First-principles data

Within DFT (r2SCAN), a Zn atom (bonded to 4 O; to 5 O without the defect; 3.66 Å from the defect) at an O vacancy (charge 0; the missing O was bonded to 1 In, 1 Ga and 1 Zn; nearest metals Ga at 1.5 Å, In at 1.9 Å, Zn at 3.0 Å, Zn at 3.4 Å and Zn at 3.7 Å) in amorphous InGaZnO4 of low density (5.24 g/cm³) (remark: not checked against measurements; a learned potential made the glass; with the core hole its sign may differ) is found to have a Zn 1s binding energy shift in the initial-state approximation, relative to the Zn mean in the pristine film of -0.17 eV and an initial-state ΔBE(Zn 1s) vs. the same atom without the defect of -0.14 eV.